Calculated properties

r²SCAN-D4/SMD//B3LYP-D4 predicts that the reaction Si(SiH₃)F₂-SiH₃ + HF₂⁻ (Si-Si cleavage, aqueous, Si cluster model) (6 further explicit waters, etchant at 1 mol/L, associative path) (remark: this method missed its lab check; the change with temperature is unreliable; rough, as its top isn't a saddle; B3LYP-D4 and ωB97M-V disagree, so the saddle may be misplaced) has a common logarithm of the transition-state theory (TST) rate per bond per second in 1 molar etchant at 80 °C of 4.4. HSE06 ΔSCF on r²SCAN geometries predicts that Si on Ge's site next to Si on Ge's site in alpha-quartz GeO2 (P3121) (charge 0, atom: O with 2 Si at 1.62 to 1.63 Å, 1.6 Å from the defect) (remark: such values missed their lab check) has a ΔEB(O 1s) relative to the perfect crystal of 0.26 eV. DD-PBE0 on HSE06 geometries gives Be on Al's site in α-Al2O3 (R-3c) (charge 0, spin 1/2, about C1 symmetry, nucleus: Al with 6 O at 1.82 to 1.97 Å, 1.87 Å from the atom with the most spin) (remark: the isotropic part lacks core polarization) an isotropic hyperfine parameter a for ²⁷Al of -25.5 MHz and an axial part b of the aluminum-27 hyperfine interaction (A∥ = A_iso + 2b) of 1.26 MHz. DFT (r2SCAN) gives a Mnᵢ center in c-boron arsenide (in the lowest form on its migration path) (remark: not checked against measurements) a relaxation volume for q = +1, EF at the VBM of 13.1 Å3 and a defect relaxation volume in charge state +1 at EF = E_CBM of 11.9 Å3. PBEsol ΔSCF on r²SCAN+rVV10 geometries predicts that a surface Ga atom (bonded to 3 N, and to Cl of the adsorbate; 1.9 Å below the adsorbate-free surface's top heavy atom) beside reacted SiMe3Cl (split into C3H10OSi (with OH from the slab, with no bond to the surface) and Cl (on Ga)) on OH/H₂O-terminated GaN(0001) (3:1, one adsorbate on each top Ga atom) (coverage 0.95 per nm²) (remark: its lab check passed, but had no case like this; the slab has an unscreened polarization field; the surface is metastable, as it has a lower form; the slab's own field lowers the top's lines by roughly 0.2 eV against the substrate's; its calibration, in a metal, may not carry over; other products may be lower) has a Ga 2p3/2 binding energy (referenced to the vacuum level of the adsorbate-free surface, calibrated to one measured line) of 1122.13 eV. r²SCAN+rVV10 predicts that a rearranged form of hydroxylated tetragonal SrTiO3(001), SrO-ended, with OH that bridge two Sr and lattice OH, after replacing 6.6 OH per nm² by Br (1.21 nm² cell) (remark: a rebuilt layer, which a real surface needn't reach) has a shift of the vacuum level from the unmodified surface, relative to the potential deep in the slab of 2.91 eV. DFT-LDA predicts that the PtSSe-on-ZrS₂ bilayer, with the PtSSe layer ordered Se-Pt-S upward, going from AbC AbC to AbC BcA stacking by sliding (sites lettered from the bottom, anions in capitals, strained to a common lattice) (remark: not checked against measurements; the LDA lacks long-range dispersion) has an Eb in AbC AbC stacking of 14.77 meV/Å^2. HSE06 on r²SCAN geometries gives a Zn atom (bonded to 4 O at 1.94 to 2.27 Å) in amorphous GaZnO_x (Ga/Zn = 2/1) (defect-free, quenched sample 5) (remark: such values missed their lab check; a learned potential made the glass; the sign means little, as η is near 1) a C_Q(⁶⁷Zn) of 22.5 MHz.